| Formula | System | Functional | Remark | Result |
|---|---|---|---|---|
| fluorine-terminated silicon (110) with one Si-F bond per top-layer atom | etch step (*Si)SiF3 + *Si-F → *Si-*Si + SiF4(g) (SiF4 leaving, with a neighbour's F; once the site has reacted with 2 F2), 1.25 nm² cell | r²SCAN+rVV10 | its k-points omit Γ, so the gap may be too wide; may include the relief of strain in an etched pit | calculated electronic band gap of the thin slab model at the end of the step, including surface states, with any evolved gas removed 1.89 eV |
| amorphous SiO₂ with a surface Si-CH₃ density of 4.1 nm⁻² | etch step (*O)3Si(CH3) + HF(g) + NH3(g) → (*O)2SiF(CH3) + *OH + NH3(g) (HF breaking the Si-O back bond, with NH3 as the proton's relay), at the Si that starts bonded to O at 1.62, O at 1.64, O at 1.67 and C at 1.85 Å, whose 1.62 Å bond breaks, 1.45 nm² cell | HSE06-D3(BJ)//r²SCAN+rVV10 | may include the release of crowding strain; one patch of a glass that a learned potential made; one site of one small amorphous model | calculated electronic band gap of the thin slab model at the end of the step, including surface states, with any evolved gas removed 6.56 eV; E_HOMO − E_vac of the slab (after the step, any gaseous product desorbed) -7.56 eV; slab LUMO energy vs. vacuum after reaction, with any gas-phase product removed -1.01 eV |
| amorphous Si3N4 with 4.3 NH2 and 4.3 NH per nm² | reaction NH2* + aniline → NHPh* + NH3 (surface group's replacement), 1.16 nm² cell | HSE06-D3(BJ)//r²SCAN+rVV10 | one patch of a glass that a learned potential made | calculated gap between the highest occupied and lowest unoccupied levels of the unreacted thin slab (surface states included) 4.34 eV; highest occupied orbital energy E_HOMO of the unreacted slab (vacuum level at zero) -5.18 eV; vacuum-aligned lowest empty level of the slab before the surface reaction -0.83 eV |